Calculated properties

Task: estimate the vdW-DF-cx result for a (001)-oriented surface of Ca-Mg-Au compound CaMg4Au2 (P42/mnm, tetragonal) (d_slab = 4.4 Å) (remark: doubtful: it includes the strain energy of another functional's geometry).
Answer: E_surf 1.1 J m-2

Q: What does r2SCAN give for a (10-10)-oriented surface of Ti-Co-Al compound TiCoAl (P-62m, hexagonal) (d_slab = 19.9 Å)?
A: The E_surf is 2.2 J m-2.

Task: estimate the vdW-DF3-opt2 result for a (001)-oriented surface of strontium calcium telluride (SrCa2Te3) (Immm, orthorhombic) (d_slab = 6.8 Å).
Answer: E_surf 0.8 J m-2

Task: estimate the LDA result for the (010) surface of Pt5Al (Cmmm) (5.8 Å film) (remark: doubtful: it includes the strain energy of another functional's geometry).
Answer: E_surf 2.2 J m-2

Task: estimate the rVV10 result for a (110)-oriented surface of Ta-Ir-Zn compound TaIrZn2 (F-43m, cubic) (d_slab = 13.1 Å) (remark: doubtful: it includes the strain energy of another functional's geometry).
Answer: E_surf 1.8 J m-2

Q: What does LDA give for a (110)-oriented surface of Ba-Au-Cu compound Ba3Au4Cu2 (C2/m, monoclinic) (d_slab = 8.5 Å) (remark: doubtful: it includes the strain energy of another functional's geometry)?
A: The E_surf is 1.1 J m-2.

Task: estimate the r2SCAN result for ordered Sn0.8Ge0.2Te(100) surface (I4, tetragonal) (d_slab = 19.7 Å).
Answer: E_surf 0.2 J m-2

Task: estimate the SevenNet-0 (machine-learned potential) result for the (001) surface of Rh8Co (I4/mmm) (5.6 Å film) (remark: not the ground state).
Answer: E_surf 1.9 J m-2

Q: What does rev-vdW-DF2 give for a (101)-oriented surface of strontium bismuth fluoride (Sr2BiF2) (I4/mmm, tetragonal) (d_slab = 15.5 Å) (remark: doubtful: it includes the strain energy of another functional's geometry)?
A: The E_surf is 0.7 J m-2.

Q: What does LDA give for ordered Cd0.4Zn0.6S0.4Se0.6(100) surface (Imm2, orthorhombic) (d_slab = 6.0 Å) (remark: doubtful: it includes the strain energy of another functional's geometry)?
A: The E_surf is 0.5 J m-2.

Q: What does r2SCAN give for a (110)-oriented surface of niobium cobalt gallium antimonide (Nb2Co2GaSb) (I-42d, tetragonal) (d_slab = 8.2 Å)?
A: The E_surf is 2.3 J m-2.

Q: What does WC give for a (110)-oriented surface of Hf-Fe-In compound Hf2FeIn (P4/mmm, tetragonal) (d_slab = 4.3 Å) (remark: doubtful: it includes the strain energy of another functional's geometry)?
A: The E_surf is 1.6 J m-2.

Task: estimate the PBEsol result for a (101)-oriented surface of Ir-Ni-Zn compound IrNi5Zn4 (P4/mmm, tetragonal) (d_slab = 10.4 Å).
Answer: E_surf 2.2 J m-2

Q: What does PET-OMat-S (machine-learned potential) give for the (100) surface of Ba2SrIn (I-4) (14.1 Å film)?
A: The E_surf is 0.2 J m-2.

Q: What does r2SCAN give for the (100) surface of SrPt2ZnGe (I-4m2) (4.3 Å film)?
A: The E_surf is 1.0 J m-2.

Q: What does r²SCAN+SOC give for a (100)-oriented surface of La-Ag-Al compound LaAg4Al2 (I4/mmm, tetragonal) (d_slab = 7.0 Å) (remark: doubtful: it includes the strain energy of another functional's geometry)?
A: The E_surf is 1.1 J m-2.